Simulation summary

α-quartz SiO2(0001) with 9.7 geminal silanols per nm², etch step (*O)2SiF2 + HF(g) + HF(g) → (*O)SiF3 + *OH + HF(g) (HF breaking the Si-O back bond, with a second HF as the proton's relay), 1.44 nm² cell by ωB97M-V//r2SCAN+rVV10 with a CCSD(T) cluster correction (remark: r2SCAN+rVV10 missed its lab check on barriers; a higher saddle may lie on the way; the saddle covers only a later part of the step) -> activation barrier relative to the adsorbed state 1.46 eV, ETS relative to the separated reactants 0.46 eV